Simulation summary

Crystal	Space group	Case	Method	Calculated minimum direct energy gap [eV]	Energy relative to the unstrained structure [meV atom⁻¹]	Average in-plane stress (tensile positive) [GPa]
AlGaTe3	Cc	+2% biaxial strain in the (100) plane, other dimensions held	HSE12s	1.365	4.453	1.032